tetragonal Pd2AuTl (space group P42/mmc) / LDA (remark: doubtful: it includes the strain energy of another functional's geometry) / E_form: -0.14 eV atom⁻¹
tetragonal Ta4VFe5 (space group P4/mmm) / r2SCAN+rVV10 (remark: doubtful) / E_form: -0.04 eV atom⁻¹